Compound & System & Functional & Remark & Segregation energy relative to the same defect in bulk TiSi$_2$ (negative = favourable) [eV] \\
\hline
diffusion of the Ti self-interstitial along the coincidence interface of C54 TiSi2(001) with bcc Ta(110) & matched at 6:15 surface cells, rotated by 10.7°, Ta strained by 1.6% and 0.2%, with a the shortest axis and c the longest & DFT (PBEsol) & the same calculation in r2SCAN missed its lab check; an idealized interface & -3.06 \\